HZO in P2₁/c, (001) slab, d_slab = 8.1 Å by PBE → ionization potential (IP) 6.3 eV